DFT results

amorphous SiO2 with 4.1 OH per nm², MoO2Cl2 adsorbed on a full inhibitor layer of tris(dimethylamino)(methyl)silane (bound by SiMe(NMe2)3 + H* → SiC5H15N2* + C2H7N; 1.4 per nm²), less one molecule per cell,, 1.45 nm² cell, gas at 10 Pa
functional: transition-state theory on r2SCAN+rVV10
remark: not checked against measurements; one patch of a glass that a learned potential made; the slab has a lower form; with estimated vibrations
log10(θ) at adsorption-desorption equilibrium for the intact molecule, 400 °C, reactions ignored: -7.3

bare W(110), 1,2,4-triazole adsorbed, 1.13 nm² cell, gas at 10 Pa
functional: transition-state theory on optB88-vdW//r2SCAN+rVV10
remark: not checked against measurements
log10(θ) at adsorption-desorption equilibrium for the intact molecule, 250 °C, reactions ignored: 0.0

amorphous HfO2 with 6.7 OH per nm², dicarbonyl(cyclopentadienyl)(ethyl)ruthenium adsorbed, 1.19 nm² cell, gas at 10 Pa
functional: transition-state theory on r2SCAN+rVV10
remark: not checked against measurements; one patch of a glass that a learned potential made
log10(θ) at adsorption-desorption equilibrium for the intact molecule, 250 °C, reactions ignored: -5.0

amorphous Al2O3 with 7.2 OH per nm², MoCl5 adsorbed on a full inhibitor layer of butylphosphonic acid (bound by BuPO3H2 + OH* → PC4H10O3* + H2O; 5.4 per nm²), less one molecule per cell,, 1.11 nm² cell, gas at 10 Pa
functional: transition-state theory on HSE06-D3(BJ)//r2SCAN+rVV10
remark: not checked against measurements; one patch of a glass that a learned potential made; the reference layer relaxed to a lower form; the slab has a lower form; with estimated vibrations
log10(θ) at adsorption-desorption equilibrium for the intact molecule, 400 °C, reactions ignored: -4.3

clean Ru(0001), NH3 adsorbed on a full inhibitor layer of aniline (bound by aniline → C6H6N* + ½ H2; 1.9 per nm²), in-plane cell area 1.57 nm², pressure of the gas 10 Pa
functional: transition-state theory on optB88-vdW//r2SCAN+rVV10
remark: r2SCAN+rVV10 missed its lab check on layers' densities and losses
log10(θ) at adsorption-desorption equilibrium for the intact molecule, 250 °C, reactions ignored: -5.2

amorphous Ta2O5 with 4.7 OH per nm², (ethylcyclopentadienyl)(pyrrolyl)ruthenium adsorbed, 1.27 nm² cell, gas at 10 Pa
functional: transition-state theory on ωB97M-V//r2SCAN+rVV10
remark: not checked against measurements; one patch of a glass that a learned potential made; the slab has a lower form
log10(θ) at adsorption-desorption equilibrium for the intact molecule, 250 °C, reactions ignored: 0.0

clean Mo(110), MoO2Cl2 adsorbed on a full inhibitor layer of trimethoxy(propyl)silane (bound by Si(nPr)(OMe)3 → SiC5H13O2* + CH2O* + ½ H2; 2.0 per nm²), less one molecule per cell,, in-plane cell area 1.54 nm², pressure of the gas 10 Pa
functional: transition-state theory on r2SCAN+rVV10
remark: not checked against measurements; with estimated vibrations
log10(θ) at adsorption-desorption equilibrium for the intact molecule, 400 °C, reactions ignored: 0.0

bare Si(100) in the p(2×2) buckled-dimer reconstruction, Si2H6 adsorbed, in-plane cell area 1.18 nm², pressure of the gas 10 Pa
functional: transition-state theory on HSE06-D3(BJ)//r2SCAN+rVV10
remark: not checked against measurements
log10(θ) at adsorption-desorption equilibrium for the intact molecule, 250 °C, reactions ignored: -4.1

clean Cu(110), tetrakis(dimethylamido)hafnium adsorbed on a full inhibitor layer of butanethiol (bound by BuSH → C4H9S* + ½ H2; 5.6 per nm²), in-plane cell area 1.08 nm², pressure of the gas 10 Pa
functional: transition-state theory on r2SCAN+rVV10
remark: not checked against measurements; with estimated vibrations
log10(θ) at adsorption-desorption equilibrium for the intact molecule, 250 °C, reactions ignored: -10.9

hydroxylated monoclinic ZrO2(-111) with 4.5 bridging OH nm⁻², HfCl4 adsorbed on a full inhibitor layer of (dimethylamino)trimethylsilane (bound by SiMe3(NMe2) + H* → SiC3H9* + C2H7N; 3.0 per nm²), less one molecule per cell,, in-plane cell area 1.33 nm², pressure of the gas 10 Pa
functional: transition-state theory on optB88-vdW//r2SCAN+rVV10
remark: not checked against measurements; with estimated vibrations
log10(θ) at adsorption-desorption equilibrium for the intact molecule, 250 °C, reactions ignored: 0.0

amorphous Si3N4 film surface with NH2 and NH site densities of 4.3 and 4.3 nm⁻², respectively, HfCl4 adsorbed on a full inhibitor layer of benzenethiol (bound by PhSH + NH2* → C6H5S* + NH3; 3.4 per nm²), in-plane cell area 1.16 nm², pressure of the gas 10 Pa
functional: transition-state theory on ωB97M-V//r2SCAN+rVV10
remark: not checked against measurements; one patch of a glass that a learned potential made; the slab has a lower form; with estimated vibrations
log10(θ) at adsorption-desorption equilibrium for the intact molecule, 250 °C, reactions ignored: -8.2

clean TiN(100) surface, MoO2Cl2 adsorbed on a full inhibitor layer of CF3COOH (bound by CF3COOH → C2O2F3* + ½ H2; 5.6 per nm²), in-plane cell area 1.78 nm², pressure of the gas 10 Pa
functional: transition-state theory on r2SCAN+rVV10
remark: not checked against measurements; with estimated vibrations
log10(θ) at adsorption-desorption equilibrium for the intact molecule, 400 °C, reactions ignored: -11.1

Cu2O(100) surface bearing 5.6 bridging OH groups per nm², representing the native oxide of copper, MoCl5 adsorbed on a full inhibitor layer of aniline (bound by aniline + OH* → C6H6N* + H2O; 4.2 per nm²), in-plane cell area 1.43 nm², pressure of the gas 10 Pa
functional: transition-state theory on r2SCAN+rVV10
remark: not checked against measurements; the adsorbed precursor is ionized, so this holds only at about one per cell; with estimated vibrations
log10(θ) at adsorption-desorption equilibrium for the intact molecule, 400 °C, reactions ignored: -6.2

hydroxylated hexagonal La2O3(0001), with 10.0 OH per nm², HfCl4 adsorbed, 1.20 nm² cell, gas at 10 Pa
functional: transition-state theory on r2SCAN+rVV10
remark: not checked against measurements; includes a rearrangement of the surface; the slab has a lower form; the surface has many forms, and lower ones may exist
log10(θ) at adsorption-desorption equilibrium for the intact molecule, 250 °C, reactions ignored: 0.0

wurtzite CoO(0001) with 5.7 bridging OH per nm² (a model of cobalt's native oxide), MoCl5 adsorbed on a full inhibitor layer of acetylacetone (enol) (bound by Hacac + OH* → C5H7O2* + H2O; 2.8 per nm²), 1.40 nm² cell, gas at 10 Pa
functional: transition-state theory on rev-vdW-DF2//r2SCAN+rVV10
remark: not checked against measurements; a surface atom is drawn up, over an unknown barrier; its electronic state is in doubt; this method nearly closes the oxide's gap; with estimated vibrations
log10(θ) at adsorption-desorption equilibrium for the intact molecule, 400 °C, reactions ignored: 0.0